DD-PBE0 run on N on O's site in amorphous Ga-Zn oxide (Ga:Zn = 1:1), mean over sites (remark: a learned potential made the glass; not checked against measurements, and a related check on crystals missed; a single hole may be bound too weakly) finished: transition level below conduction band (+1/0) = 2.18 eV, transition level below conduction band (0/-1) = 1.74 eV, transition level above valence band (+1/0) = 2.03 eV, transition level above valence band (0/-1) = 2.47 eV
HSE06 (relaxed in HSE06) run on an interstitial O2 molecule in amorphous Ga-Zn oxide (Ga:Zn = 5:1), at a site beside a void where it rests at charge 0 as a triplet O2 molecule, with O bonded to no metal, and O bonded to no metal (remark: a learned potential made the glass; not checked against measurements, and a related check on crystals missed; one site in one model) finished: transition level below conduction band (0/-2) = 0.93 eV, transition level below conduction band (0/-1) = 0.93 eV, transition level below conduction band (-1/-2) = 0.92 eV
hybrid DFT (HSE06) run on F_O defect in a-In-Zn-O (In/Zn = 1/2), O site, originally CN = 4 with r(Zn–O) = 1.96, 2.03 Å and r(In–O) = 2.06, 2.46 Å (remark: a learned potential made the glass; not checked against measurements; one site in one model; one of its charges may have a lower form) finished: transition level below conduction band (+1/-1) = -0.91 eV
HSE06 (relaxed in HSE06) run on F_O defect in a-In-Zn-O (In/Zn = 1/5), 4-fold O site, pre-defect Zn–O distances 1.93/1.99/2.04/2.07 Å (remark: a learned potential made the glass; not checked against measurements; one site in one model; one of its charges may have a lower form; in a larger cell the conduction band may take its electrons) finished: transition level below conduction band (+1/-1) = -1.43 eV
DFT (r2SCAN) run on O_i in amorphous InGaZnO₄ generated with a cooling rate of 3 K/ps, at a site where it rests at charge 0 as a peroxide ion, with O bonded to Zn at 2.08 Å, Ga at 2.20 Å, Zn at 2.21 Å, and O bonded to Ga at 1.93 Å, In at 2.20 Å (remark: a learned potential made the glass; not checked against measurements, and a related check on crystals missed; a single hole may be bound too weakly; one site in one model; includes a lasting rearrangement of the glass) finished: transition level below conduction band (-1/-2) = 1.13 eV, transition level above valence band (-1/-2) = 0.22 eV
DD-PBE0 run on interstitial O in amorphous In-Zn oxide (In:Zn = 2:1), at a site where it rests at charge 0 as a peroxide ion, with O bonded to In at 2.11 Å, In at 2.23 Å, and O bonded to Zn at 1.97 Å, In at 2.20 Å (remark: a learned potential made the glass; not checked against measurements, and a related check on crystals missed; one site in one model; includes a lasting rearrangement of the glass) finished: transition level below conduction band (0/-2) = 1.03 eV, transition level above valence band (0/-2) = 1.59 eV
DFT (r2SCAN) run on interstitial hydrogen in amorphous indium tungsten zinc oxide (In:W:Zn = 3:1:2), S1 (155-atom structural model) (remark: a learned potential made the glass; not checked against measurements; the RPA puts such levels lower in energy) finished: transition level below conduction band (+1/-1, between each charge's most stable site, counting only the hydride at -1) = -0.51 eV, transition level below conduction band (+1/-1, between each charge's most stable site) = -0.22 eV
DFT (r2SCAN) run on interstitial O in non-crystalline Ga-Zn oxide of metal ratio Ga:Zn = 1:2, at a site where it rests at charge 0 as a peroxide ion, with O bonded to Ga at 1.97 Å, Zn at 2.29 Å, and O bonded to Zn at 2.05 Å, Ga at 2.11 Å, Zn at 2.21 Å (remark: a learned potential made the glass; not checked against measurements, and a related check on crystals missed; a single hole may be bound too weakly; one site in one model) finished: transition level below conduction band (0/-1) = 0.73 eV, transition level below conduction band (-1/-2) = 1.00 eV, transition level above valence band (0/-1) = 0.85 eV, transition level above valence band (-1/-2) = 0.58 eV